compound & space group & theory & result \\
\hline
La2AlP3 & Pnma & r²SCAN & theoretical density 4.65 g/cc; cohesive energy 5.03 eV atom⁻¹ \\
RhTaO$_{4}$ & Pna2$_{1}$ & r²SCAN & theoretical density 8.72 g/cc; E$_{compound}$ − E$_{competing}$ phases 31 meV/atom; cohesive energy 6.26 eV atom⁻¹ \\
RbSc$_{2}$Hf$_{4}$B$_{10}$O$_{2}$ & P$\bar{6}$m2 & r²SCAN & bulk modulus K 196 GPa \\
molybdenum(III) oxide & Pbcn & HSE06 & calculated bandgap energy 1.80 eV \\